DFT results

Task: estimate the HSE06 result for orthorhombic bismuth metasilicate [Cmc21, orthorhombic].
Answer: calculated energy band gap 4.02 eV

Q: What does HSE06 give for KYPd6Se8 [Pm-3]?
A: The calculated energy band gap is 0.65 eV.

Task: estimate the HSE06 result for potassium stannate [Pnma, orthorhombic].
Answer: calculated energy band gap 3.99 eV

Task: estimate the HSE06 result for NaBa2Sr2SiS4 [P-4, tetragonal].
Answer: calculated energy band gap 1.47 eV

Task: estimate the HSE06 result for Ca9Sc2O12 [Cmcm, orthorhombic].
Answer: calculated energy band gap 5.03 eV

Task: estimate the HSE06 result for lead sesquioxide [P21/c, monoclinic].
Answer: calculated energy band gap 2.00 eV

Q: What does r²SCAN give for Mg16Hf15CrB64 [P6/mmm, hexagonal] (no spin)?
A: The calculated energy band gap is 0.00 eV.

Q: What does r²SCAN+rVV10 give for Ca2Sc2O5 [Cmcm]?
A: The calculated energy band gap is 3.70 eV.

Q: What does HSE06 give for MgBe4TeSe4 [P21, monoclinic]?
A: The calculated energy band gap is 3.92 eV.

Q: What does r²SCAN+rVV10 give for Ba2Ca6Rh [Fm-3m, cubic]?
A: The calculated energy band gap is 0.00 eV.

Q: What does r²SCAN give for CuScTi2S6 [Cm, monoclinic] (no spin)?
A: The calculated energy band gap is 0.43 eV.

Task: estimate the HSE06 result for CeSc2In9(BO3)12 [P312].
Answer: calculated energy band gap 2.78 eV

Task: estimate the r²SCAN+rVV10 result for Sc7InGa2S12 [P-1, triclinic].
Answer: calculated energy band gap 0.89 eV

Q: What does r²SCAN+rVV10 give for BiSb3S6 [Pmc21]?
A: The calculated energy band gap is 1.41 eV.

Task: estimate the HSE06 result for TlIn7Ga16N24 [Pm, monoclinic].
Answer: calculated energy band gap 2.06 eV

Task: estimate the HSE06 result for barium orthostannate [P4/mmm, tetragonal].
Answer: calculated energy band gap 3.16 eV